Calculated properties

With transition-state theory on RPBE with r2SCAN+rVV10's prefactor, we obtain for a single W adatom on Ta-substituted Al(111) (Ta in 1/4 of the top layer) (remark: not checked against measurements; the adatom is metastable, as it's lower once it enters or rearranges the surface; the added element's arrangement is assumed; the prefactor is assumed, and may be tenfold off) a rate constant kex(25 °C) per path for exchange with a surface atom of 2.7e-06 s⁻¹, a rate constant kex(100 °C) per path for exchange with a surface atom of 0.011 s⁻¹, a rate constant kex(250 °C) per path for exchange with a surface atom of 150 s⁻¹ and a rate constant kex(400 °C) per path for exchange with a surface atom of 30000 s⁻¹. With transition-state theory on RPBE with r2SCAN+rVV10's prefactor, we obtain for a single Nb adatom on Au(111) (remark: the same calculation in r2SCAN+rVV10 missed its lab check on barriers; the adatom is metastable, as it's lower once it enters or rearranges the surface; the prefactor is assumed, and may be tenfold off) a rate constant kex(25 °C) per path for exchange with a surface atom of 1e+11 s⁻¹. With transition-state theory on RPBE with r2SCAN+rVV10's prefactor, we obtain for a Cr adatom on W(100) (remark: the same calculation in r2SCAN+rVV10 missed its lab check on barriers; functionals disagree on its spin; the prefactor is assumed, and may be tenfold off) a rate constant kex(25 °C) per path for exchange with a surface atom of 2e-17 s⁻¹, a rate constant kex(100 °C) per path for exchange with a surface atom of 1.6e-11 s⁻¹, a rate constant kex(250 °C) per path for exchange with a surface atom of 8.7e-05 s⁻¹ and a rate constant kex(400 °C) per path for exchange with a surface atom of 0.47 s⁻¹. Calculations on a single Mo adatom on Co-substituted Cu(111) (Co in 1/4 of the top layer) with transition-state theory on RPBE with PBEsol's prefactor (remark: not checked against measurements; functionals disagree on its spin; the added element's arrangement is assumed; the prefactor is assumed, and may be tenfold off) yield a rate constant kex(25 °C) per path for exchange with a surface atom of 0.00028 s⁻¹, a rate constant kex(100 °C) per path for exchange with a surface atom of 0.47 s⁻¹, a rate constant kex(250 °C) per path for exchange with a surface atom of 2300 s⁻¹ and a rate constant kex(400 °C) per path for exchange with a surface atom of 250000 s⁻¹.